First-principles data

[r2SCAN+U] F7 Li1 O5 V4 (P1, #1): bulk elastic modulus = 53 GPa
[r²SCAN] chalcopyrite lithium indium selenide (I4̄2d, #122): bulk elastic modulus = 34 GPa
[r²SCAN] lacroixite (NaAl(PO₄)F): bulk elastic modulus = 119 GPa
[r2SCAN+rVV10] CsRbSe3 (Cmc21): V/N = 35 Å³/atom
[r²SCAN] ThOs2B2 (Fddd): magnetization M = 0.0 μB/atom
[r²SCAN] Al1 B1 Mn1 (Cmcm, #63): V/N = 10 Å³/atom
[r2SCAN+U] CuTaO3 (C2/m): magnetization M = 0.0 μB/atom
[r2SCAN+U] Fe1 In2 Li3 O6 (C2/m, #12): V/N = 10 Å³/atom